NbNi3Al4 (Pm) was studied in HSE06, where its density of electronic states g(E) within roughly 0.2 eV on either side of the Fermi level equals 0.417 states/eV per atom.